Computed values

Formula	Symmetry	System	Theory	Remark	Result
AlCuBr4	I-4, no. 82	fixed CuAlCl4 cell	SOGGA	-	lowest optical-branch frequency at the BZ center (negative for an imaginary mode) 59.35 cm⁻¹
SnPb2MgS4	P2/m, no. 10	uniaxial [100] strain of +2.4%, laterally clamped	PET-OMat-S (machine-learned potential)	-	lowest optical-branch frequency at the BZ center (negative for an imaginary mode) -44.33 cm⁻¹
NaAgGa2Te4	I-4	-	HSE06	-	lowest optical-branch frequency at the BZ center (negative for an imaginary mode) 29.22 cm⁻¹
NaInO2	R-3m	-	r²SCAN+D4	-	lowest optical-branch frequency at the BZ center (negative for an imaginary mode) 156.9 cm⁻¹; average ε∞ 3.572; direction-averaged n(0) 1.890; Δn (ne − no) -0.214
AlBiF6	R-3, no. 148	-	PET-MAD-S 1.6 (machine-learned potential)	doubtful: it relaxed to a cell whose proportions differ from the given one's by over 8%	lowest optical-branch frequency at the BZ center (negative for an imaginary mode) 109.7 cm⁻¹
WC-type ZrTe	-	+0.75% [11-20] uniaxial strain	CHGNet 0.3.0 (machine-learned potential)	doubtful: it relaxed to a cell whose proportions differ from the given one's by over 8%	lowest optical-branch frequency at the BZ center (negative for an imaginary mode) 114.2 cm⁻¹
SnCu2Y2	Cmmm, no. 65	-	PBEsol	-	lowest optical-branch frequency at the BZ center (negative for an imaginary mode) 86.17 cm⁻¹; e-ph coupling constant 0.538; electron mean free path at 300 K 4.116 nm
Ba3Sc2ZrO9	P-3m1	-	MACE-MPA-0 (machine-learned potential)	-	lowest optical-branch frequency at the BZ center (negative for an imaginary mode) 76.35 cm⁻¹
PtCa3O4	I4/mmm, no. 139	-	PBEsol	-	lowest optical-branch frequency at the BZ center (negative for an imaginary mode) -165.5 cm⁻¹; average ε∞ 5.160; direction-averaged n(0) 2.272; Δn (ne − no) -0.202
InTi2C	P63/mmc, no. 194	-1.5% [0001] uniaxial strain	r²SCAN	-	lowest optical-branch frequency at the BZ center (negative for an imaginary mode) 70.33 cm⁻¹
InNaAs2O7	C2, no. 5	-	PBEsol	-	lowest optical-branch frequency at the BZ center (negative for an imaginary mode) 60.03 cm⁻¹; average ε∞ 3.405; direction-averaged n(0) 1.845
Sn3S4Se2	C2/m, no. 12	-1.5% [010] uniaxial strain	rVV10	-	lowest optical-branch frequency at the BZ center (negative for an imaginary mode) 43.79 cm⁻¹
Ga9NAs8	P31m, no. 157	under biaxial strain of +0.8% in the (10-10) plane	PET-MAD-S 1.6+D3(BJ) (machine-learned potential)	-	lowest optical-branch frequency at the BZ center (negative for an imaginary mode) 58.84 cm⁻¹
CuTaSi2	P4/nmm, no. 129	fixed HfCuSi2 cell	r²SCAN	-	lowest optical-branch frequency at the BZ center (negative for an imaginary mode) 91.47 cm⁻¹
GaHf3N2	Immm, no. 71	-	HSE06	-	lowest optical-branch frequency at the BZ center (negative for an imaginary mode) -48.41 cm⁻¹
Co2NiCu3Sn6	R-3	at 12 GPa	PBEsol	-	lowest optical-branch frequency at the BZ center (negative for an imaginary mode) 81.65 cm⁻¹